Calculated properties

Q: What does r2SCAN give for Ba2Mg6RhZn [R-3m]?
A: The net magnetic moment μ is 0.00 μB per atom.